First-principles data

Q: What does r2SCAN give for La3Sn [Pm-3m] (remark: the magnetic order is undecided)?
A: The largest atomic moment is 0.18 μB, the magnetisation is 0.08 T, the size of the spin polarisation at Fermi level is 8 % and the lead of parallel spins over the best other order is 1 meV per magnetic atom.

Q: What does r2SCAN give for HfNb₂C₃ [Immm]?
A: The energy of formation is -0.80 eV/atom.

Task: estimate the r²SCAN+rVV10 result for a (103) slab of Tl₂CdBr₂Cl₂ [I4/mmm] (remark: perhaps lowered by a distortion).
Answer: surface energy 0.29 J/m2

Task: estimate the r2SCAN result for Co₂₈Al [I-43m].
Answer: density 8.79 g/cm³, cohesive energy 4.68 eV/atom and states at Fermi level 0.62 per eV per atom

Q: What does r2SCAN give for Ta₂NbB₂ [P4/mbm]?
A: The energy of formation is -0.73 eV/atom.

Q: What does r2SCAN give for MnGa₇Si₈O₂₈ [P1] (remark: the magnetic order is undecided)?
A: The net moment is 0.09 μB/atom.

Task: estimate the HSE06+D3 result for Sr2Bi2Se5 [P-3m1].
Answer: volume 28.2 Å³/atom

Q: What does r²SCAN+rVV10 give for SrCu₂Ga₃ [Cmcm]?
A: The energy of formation is -0.38 eV/atom.